Simulation summary

[r²SCAN] grain boundary diffusion of In along the Σ5 (210)[001] symmetric tilt grain boundary in fcc Rh (remark: this method missed its lab check): activation energy Q for diffusion parallel to [001], incl. any defect formation = 2.30 eV, activation energy Q for diffusion parallel to [1-20], incl. any defect formation = 2.55 eV, activation energy in the easiest direction minus the bulk value = -1.13 eV, Q_gb,min − Q_bulk + E_seg = -1.89 eV
[r²SCAN] Si diffusion along the Ir(111)/Ti-terminated TiN(111) coincidence interface, 16:13 supercell match, relative rotation 13.9°, with the strain (0.8% and 0.8%) applied to TiN (remark: this method missed its lab check; an idealized interface; metastable, as the host can rebuild around the defect): activation energy Q for diffusion parallel to [-101], incl. any defect formation = 3.01 eV, activation energy Q for diffusion parallel to [1-21], incl. any defect formation = 3.01 eV, activation energy in the easiest direction minus the bulk value = -0.20 eV, Q_gb,min − Q_bulk + E_seg = -0.28 eV
[PBEsol] B diffusion along the Σ17 (530)[001] symmetric tilt grain boundary in bcc Mo (remark: the same calculation in r2SCAN missed its lab check): activation energy Q for diffusion parallel to [001], incl. any defect formation = 2.50 eV, activation energy Q for diffusion parallel to [3-50], incl. any defect formation = 2.62 eV, activation energy in the easiest direction minus the bulk value = 1.26 eV, Q_gb,min − Q_bulk + E_seg = -1.93 eV
[RPBE] H diffusion along the coincidence interface of Ru(0001) with Al-terminated α-Al2O3(0001), 3:1 supercell match, relative rotation 30°, with the strain (-1.6% and -1.6%) applied to Al2O3 (remark: the same calculation in r2SCAN missed its lab check; an idealized interface; some host atoms leave their sites in the lowest form; the cell's two interfaces act on each other across the thin layer): activation energy Q for diffusion parallel to [2-1-10], incl. any defect formation = 0.43 eV, activation energy Q for diffusion parallel to [01-10], incl. any defect formation = 0.43 eV